Computed values

W2Co21B6 [Fm-3m] was studied in r2SCAN meta-GGA, where its calculated energy band gap equals 0.00 eV.